Compound & System & Method & Remark & ¹⁷O C_Q [MHz] \\
\hline
InGaZnO4 in a low-density amorphous state at 5.53 g/cm³ & O atom (bonded to 2 In and 2 Ga at 1.86 to 2.39 Å), defect-free, quenched sample 6 & r2SCAN with semicore states & such values missed their lab check; a learned potential made the glass & -3.31 \\